| Compound | Symmetry | Case | Theory | Remark | Result |
|---|---|---|---|---|---|
| a-In2O3 | - | O atom (bonded to 3 In at 2.06 to 2.13 Å), melt-quench model no. 1, without defects | HSE06 on r²SCAN geometries | such values missed their lab check; a learned potential made the glass | ¹⁷O QCC (C_Q) 4.72 MHz |
| amorphous Ta2O5 with 4.7 OH per nm² | - | reaction O-H* + HfCl4 → O-HfCl3* + HCl at a full inhibitor layer of (dimethylamino)trimethylsilane (bound by SiMe3(NMe2) + H* → SiC3H9* + C2H7N; 3.9 per nm²), 1.27 nm² cell | r²SCAN+rVV10 | not checked against measurements; a higher saddle may lie on the way; an unconfirmed saddle; one patch of a glass that a learned potential made; the slab has a lower form | saddle-point energy relative to the isolated reactants 2.45 eV; activation energy from the adsorbed state 2.86 eV; inhibitor-induced shift in transition-state energy (inhibited minus uninhibited surface, each at its best site) 3.83 eV |
| Al3Sc | Pm-3m, no. 221 | Zn(Al), element-rich limits at μi = μi(pure element) or where a vacancy formation energy reaches zero, other compounds neglected | PBEsol on r²SCAN geometries | not checked against measurements | Zn impurity formation energy in the Al-rich limit, referenced to bulk Zn 0.03 eV; Zn impurity formation energy in the Sc-rich limit, referenced to bulk Zn -0.60 eV |
| Al(EtCp)I adsorbed on Al/Ni-terminated NiAl(110) | - | - | rev-vdW-DF2 | this method missed its lab check; some starts fell apart, so it may be short-lived | formation energy ΔEf with respect to solid aluminum and gaseous CH4, HI and H2 4.23 eV |
| a-HfO2 (6.7 OH/nm²) | - | tetrakis(dimethylamido)hafnium adsorbed on a full inhibitor layer of 2,2,6,6-tetramethyl-3,5-heptanedione (enol) (bound by Hthd + OH* → C11H19O2* + H2O; 1.7 per nm²), 10 Pa gas pressure, 1.19 nm² cell | transition-state theory on rev-vdW-DF2//r²SCAN+rVV10 | not checked against measurements; one patch of a glass that a learned potential made; with estimated vibrations | log10 θ_mol,eq (fractional, non-reactive) at 250 °C -10.6 |
| reaction Ru(chd)* + O* → Ru(cyclo[CH2CHCHCHCHCH])* + OH* on Ru(10-11) | - | chd: 1,3-cyclohexadiene | optB88-vdW//rev-vdW-DF2 | this method puts whole depositions too far uphill | ΔE_rxn (species adsorbed separately) 0.04 eV |
| As + Ta system (two neutral atoms in free space) | - | lowest electronic state identified | scalar-relativistic r²SCAN | - | energy of the HOMO with the atoms 0.8 Å apart -4.26 eV; energy of the HOMO with the atoms 0.9 Å apart -3.53 eV; energy of the HOMO with the atoms 1 Å apart -4.39 eV; energy of the HOMO with the atoms 1.1 Å apart -3.63 eV; energy of the HOMO with the atoms 1.2 Å apart -4.02 eV; energy of the HOMO with the atoms 1.3 Å apart -3.72 eV |
| loss of one H atom from adsorbed SiH4 to the Mo(110) surface, leaving SiH3* and H*, at a fluorine precoverage of 10.7 atoms per nm² | - | surface cell area 1.12 nm² | RPBE//rev-vdW-DF2 | the layer has a lower arrangement that the search missed; the layer rearranges into a higher form than its reference, and a lower one may exist; the top lies below the separated reactants or products | apparent activation barrier, referenced to the gas-phase reactant -0.63 eV |
| Na + Si system (two neutral atoms in free space) | - | lowest-energy electronic solution found, vs. two non-interacting atoms | scalar-relativistic MP2 | not checked against measurements | interatomic potential at 0.35 Å 1023.9 eV; interatomic potential at 0.4 Å 740.0 eV; interatomic potential at 0.45 Å 557.5 eV; interatomic potential at 0.5 Å 436.8 eV; interatomic potential at 0.6 Å 274.0 eV; interatomic potential at 0.7 Å 159.0 eV |
| non-crystalline Ga-Zn oxide of metal composition Ga:Zn = 1:5 | - | Ga atom (bonded to 4 O at 1.83 to 1.90 Å) (the higher in coupling of 2 such), melt-quench model no. 2, without defects | r²SCAN | such values missed their lab check; a learned potential made the glass | ⁷¹Ga quadrupolar coupling constant C_Q 10.4 MHz; ηQ 0.22 |
| amorphous In-Ga-Zn oxide (In:Ga:Zn = 5:1:6) | - | H atom (neighbours Zn at 1.63 Å (which has 3 O), Zn at 1.65 Å (3 O), In at 2.40 Å (3 O); nearest O at 2.45 and 2.72 Å) at an O vacancy holding one H (charge -1; as H on metal; the missing O was bonded to 2 In and 2 Zn; nearest metals Zn at 2.0 Å, Zn at 2.1 Å, In at 2.1 Å, In at 2.3 Å and In at 3.7 Å) | LAK on r²SCAN geometries | such values missed their lab check, which had only other elements; a learned potential made the glass; metals trap two of the electrons, and in HSE06 such forms are almost never as stable as charge +1; includes a lasting rearrangement of the glass | ²H quadrupolar coupling constant (C_Q) -0.055 MHz; ηQ 0.77 |
| MgAg2In | Fm-3m, no. 225 | r2SCAN-relaxed structure | HSE06 + Boltzmann transport with a constant mean free path | the same calculation in r2SCAN missed its lab check; the lattice has imaginary phonons at 295 K in one or more functionals | initial slope dρ_H/dB of the ordinary Hall resistivity at 295 K (negative if electron-like) 2.38 ×10⁻¹⁰ m³/C |
| gas-phase electron-impact dissociative ionization e + TiCl3(OSiH3) → TiCl2(OSiH3)⁺ + Cl + 2e | - | - | B2GP-PLYP-D3(BJ)//ωB97X-D3(BJ) | not checked against measurements | minimum energy thermochemically required for the reaction at 0 K 12.22 eV |
| zinc-blende InAs | F-43m, no. 216 | Ge(As), defect charge -1, concentration 1e20 cm⁻³, carrier-phonon scattering not included | PBEsol (partly with r²SCAN force constants) + T-matrix and Boltzmann transport | the same calculation in r2SCAN missed its lab check on dopants that give free carriers; the defect's scattering is probably a little low; the change in the bonds probably reaches beyond the atoms calculated; the host's gap nearly or wholly closes in this functional | average inverse relaxation time for phonon-defect scattering at 0.5 THz 0.016 ns⁻¹; average inverse relaxation time for phonon-defect scattering at 1 THz 0.91 ns⁻¹; average inverse relaxation time for phonon-defect scattering at 1.5 THz 25 ns⁻¹; average inverse relaxation time for phonon-defect scattering at 2 THz 17 ns⁻¹ |
| the reaction Mo((CH3)3CN)2N* → Mo((CH3)3CN)2* + N* on Mo/N-terminated β-Mo2N(001) | - | - | RPBE//rev-vdW-DF2 | the program warned about an electronic state | activation barrier relative to the adsorbed reactant 0.49 eV |
| insertion WF6(g) + SiH2(g) → W(SiH2F)F5(g) | - | - | ωB97X-D3(BJ) | - | W–F distance in the product (broken bond) 3.47 angstrom; residual W···F Mayer bond order in the product after cleavage of that bond 0.02; r_W–Si (new bond, product geometry) 2.54 angstrom; Mayer bond order (MBO) of the newly formed W–Si bond in the product 0.92; r_Si–F (new bond, product geometry) 1.60 angstrom; Mayer bond order (MBO) of the newly formed Si–F bond in the product 1.11 |